Computed values

Compound	Symmetry	System	Method	EA [eV]
CdGe2O5	P-1	(010) surface, 9.9 Å film	LDA	5.5
SrAu₂SnS₄	I222	(100) surface, 6.5 Å film	PBEsol+D3(BJ)	3.4
wurtzite AlP	P63mc	(11-20) surface, 11.6 Å film	LDA	4.1
NaGaO₂	I4̄2d	(110) surface, 7.3 Å film	HSE06	2.7